Simulation summary

When an O atom (bonded to 1 In, 1 Ga and 2 Zn; 3.78 Å from the defect) at interstitial H (charge -1; as H on metal; nearest metals Ga at 1.6 Å, Zn at 1.8 Å, In at 2.5 Å, Zn at 2.7 Å and Ga at 3.1 Å) in amorphous In-Ga-Zn oxide (In:Ga:Zn = 4:1:1) is calculated with LAK on r2SCAN geometries (remark: such values missed their lab check; a learned potential made the glass; usually not the lowest form at this charge; includes a lasting rearrangement of the glass), the ¹⁷O C_Q is -3.09 MHz. We ran PBEsol on rescaled r2SCAN geometries on cleavage through a sheet of Ca on Cu sites in the (100) plane of Cu in Fm-3m (3.92 Ca per nm² or 1 per 4 primitive cells of the plane, neutral cell, cut between atomic planes 1.79 Å apart) (remark: not checked against measurements) and found that its relaxed work of separation W_sep (both surfaces combined) is 2.02 J m-2. When a vacancy of Si in HfSiO4 in I41/amd (charge +2, spin 2, about Cs symmetry, nucleus: Si with 5 O at 1.65 to 1.86 Å, part of the defect, 3.28 Å from the atom with the most spin) is calculated with r2SCAN on HSE06 geometries (remark: a lower, rearranged state exists; the state is in doubt; the isotropic part lacks core polarization), the A_iso(²⁹Si) is 10.2 MHz and the ²⁹Si dipolar hyperfine coupling T (A∥ = a_iso + 2T) is -0.10 MHz. We ran DFT-r2SCAN on an extra Co atom in amorphous SiOₓ with x = 1.5 (electron chemical potential at midgap) (remark: not checked against measurements; the glass is a bond-switching model; no lower charge was tried) and found that its stable charge state q is 0.00 e. When the reaction CH3OH* → CH3O* + H* on Ru(10-15) precovered with 1.8 acac per nm² (1.69 nm² cell, acac: acetylacetonate) is calculated with optB88-vdW//rev-vdW-DF2 (remark: the same calculation in rev-vdW-DF2 missed its lab check on clean surfaces' barriers; the barrier may be too high, as the path starts above the reactants' lowest state; the clean surface's cell may differ in width), the transition-state energy relative to that on the clean surface, both referenced to the gas phase is 0.31 eV. We ran optB88-vdW on rev-vdW-DF2 geometries on an ordered monolayer of the thiol C11H25NS (R-SH → RS* + ½ H2, R = 11-aminoundecyl) on clean tantalum (110) surface (coverage 3.72 molecules nm⁻², 2 per surface cell) (remark: this kind of calculation missed its lab check; such changes were mostly too negative; noisy by about 0.05 eV) and found that its change in work function after coating (Δφ) is -2.52 eV. When a metal with a share of the trapped electrons at interstitial H (charge -1; with two electrons trapped on metals) in amorphous In-Ga oxide (In:Ga = 1:2) is calculated with r2SCAN ΔSCF (remark: not checked against measurements; a learned potential made the glass; some sites aren't minima in HSE06; most sites include a lasting rearrangement of the glass; most sites are probably less stable than at charge +1), the 1σ scatter in ΔE_B(Ga 2p) over 19 sites where the atom is Ga is 0.23 eV. We ran DFT-HSE06 on Be on Al's site in α-Al2O3 in R-3c (charge 0, spin 1/2, about C1 symmetry, nucleus: O with 4 Al at 1.87 to 2.03 Å, 2.46 Å from the atom with the most spin) and found that its p-projected spin magnetization within the atom's PAW sphere is 0.115 electrons.